- the reaction CF3C(O)CC(CF3)O* → CF2C(O)CC(CF3)O* + F* on Al/Cu-terminated η2-CuAl(001) (axes b < c < a): rev-vdW-DF2 dTS(C-F), breaking bond 1.54 angstrom, TS imaginary mode frequency with a frozen slab (absolute value) 207 cm-1, transition-state net Bader charge of the adsorbate -2.25 e, ZPE correction to the forward barrier -0.06 eV
- zinc-blende GaAs in F-43m, As on Ga's site next to Ga on As's site, charge +1, spin 1/2, about Cs symmetry, nucleus: As with 3 As at 2.47 Å and 1 Ga at 2.52 Å, part of the defect, 2.52 Å from the atom with the most spin: DD-PBE0 on HSE06 geometries (remark: probably depends on the cell's size; sensitive to the k-mesh) ⁷⁵As nuclear quadrupole coupling constant -113 MHz, spin density integrated over the atom's Voronoi cell 0.005 electrons
- cyclo[C(CHCH2)CHCHCHCH] adsorbed on Ru/Si-terminated CsCl-type RuSi(110) precovered with 14.4 Si per nm², 0.97 nm² cell: rev-vdW-DF2 (remark: the surface itself rearranges; the layer rearranges into a higher form than its reference, and a lower one may exist) d_min(C–Si), adsorbate C to surface Si 1.92 angstrom, longest carbon-carbon bond length in the adsorbate 1.55 angstrom
- (CH3)3CNH2* → CH3C(CH2)(CH3)NH2* + H* step on the (0001) facet of Ru precovered with 2.9 TMM per nm², 1.02 nm² cell, tmm: trimethylenemethane: optB88-vdW//rev-vdW-DF2 (remark: the same calculation in rev-vdW-DF2 missed its lab check on clean surfaces' barriers) intrinsic activation energy of the surface step, from the adsorbed reactant 1.16 eV, ETS − E(gas-phase reactant) 0.64 eV
- a shorted capacitor of wurtzite AlN (0001) between Ru(0001) electrodes, 8 cation planes thick, hcp Ru strained to fit the film, abrupt single-domain model, with 1/3 N added for each outermost cation at its top interface, polarized toward the top interface: r2SCAN+rVV10 (remark: not checked against measurements) out-of-plane electric field Ez inside the film (negative if antiparallel to P) -0.7 MV/cm
- unsupported 8-cation-layer (101) slab cleaved from ferroelectric o-HfO2 (Pca21), polar axis c, with 2 H2O taken up on each face and 1 × (H⁺ taken off on the positive face and H⁺ added on the negative face) per 36 Å² cell: r2SCAN+rVV10 (remark: not checked against measurements; the bare film is only metastable; sensitive to the arrangement of H) ionisation potential shift relative to the clean slab (measured from the bulk valence band maximum, averaged over the two faces) -0.57 eV
- TiSi2 in Cmcm, no. 63, interstitial Nb atom (Nb_i): optB86b-vdW on r2SCAN geometries (remark: not checked against measurements; it pushes an atom of Ti off its site) dissolution energy of Nb, referenced to bulk Nb 4.20 eV
- amorphous In-Ga-Zn oxide (In:Ga:Zn = 1:3:6), O atom (neighbours Ga at 1.88 Å (which has 4 O), Zn at 2.06 Å (4 O), Zn at 2.09 Å (4 O), In at 2.17 Å (5 O); 2.38 Å from the defect) at an O vacancy (charge +2; the missing O was bonded to 1 Ga and 3 Zn; nearest metals Zn at 2.2 Å, Ga at 2.3 Å, Zn at 2.5 Å, Zn at 2.6 Å and Ga at 3.1 Å): LAK on r2SCAN geometries (remark: such values missed their lab check; a learned potential made the glass; includes a lasting rearrangement of the glass) oxygen-17 quadrupolar coupling C_Q -2.16 MHz, quadrupolar asymmetry parameter ηQ 0.66
- amorphous phase of In-Ga-Zn-O with 1:2:1 cation stoichiometry, Ga atom (bonded to 4 O; to 5 O without the defect; 2.36 Å from the defect) at interstitial H (charge -1; as a hydroxyl; nearest metals Ga at 2.4 Å, Ga at 2.4 Å, In at 2.8 Å, Ga at 2.9 Å and Ga at 3.0 Å): HSE06 on r2SCAN geometries (remark: such values missed their lab check; a learned potential made the glass; it may ionize in a larger cell; metals trap two of the electrons, and in HSE06 such forms are almost never as stable as charge +1; includes a lasting rearrangement of the glass) C_Q(⁷¹Ga) 10.5 MHz
- ABC-type thermal Ir ALD on Ir(100) (A = Ir(cod)Cp, B = O3, C = H2), doses: 10 Pa for 2 s then 100 Pa for 10 s then 100 Pa for 10 s, with 5 s purges, cod: 1,5-cyclooctadiene: a mean-field microkinetic model on rev-vdW-DF2 (worse than guessing on published processes) (remark: this model missed its lab check; the model has no sink for the precursor's carbon, so any that stays limits growth; etching; that may be false, as this functional puts deposition too far uphill; the outcome rests on a by-product's vapour pressure, which is very unsure; etching may be this functional's error) net Ir GPC at 400 °C -5.2 atoms/nm²
- amorphous gallium-zinc oxide (1:1 Ga:Zn), Ga atom (with a share of the trapped electrons; neighbours O at 1.89 and 1.96 Å; H at 1.64 Å; nearest metal Ga at 2.49 Å; 1.23 Å from the defect) at an O vacancy holding one H (charge -1; as H on metal; the missing O was bonded to 2 Ga and 1 Zn; nearest metals Ga at 1.2 Å, Ga at 1.8 Å, Zn at 2.1 Å, Ga at 3.4 Å and Ga at 3.7 Å): r2SCAN (remark: a learned potential made the glass; metals trap two of the electrons) increase in s-electron count within the atomic sphere relative to the same atom without the defect 0.11
- gaseous SiEt2Cl, name: chlorodiethylsilicon: G0W0@ωB97X-D3(BJ)//ωB97X-D3(BJ) (remark: not checked against measurements) ionization energy of occupied level 13, counted from the highest, degenerate levels grouped 16.5 eV, ionization energy of occupied level 14, counted from the highest, degenerate levels grouped 20.5 eV, ionization energy of occupied level 15, counted from the highest, degenerate levels grouped 20.8 eV, ionization energy of occupied level 16, counted from the highest, degenerate levels grouped 24.2 eV, ionization energy of occupied level 17, counted from the highest, degenerate levels grouped 25.0 eV